{"compound": "Ba2LaBiO6", "space_group": "No. 12", "method": "r²SCAN", "energy above the ground-state hull [meV per atom]": 0.0, "E_coh [eV atom⁻¹]": 5.33, "ρ [g cm⁻³]": 7.00, "formation energy with SOC [eV atom⁻¹]": -2.553}
{"compound": "ZnSn0.375Si0.625P2", "space_group": "No. 122", "system": "chemically disordered alloy", "method": "HSE", "Ec(k ≈ (0.07, 0, 1)) − E_VBM [eV]": 1.98}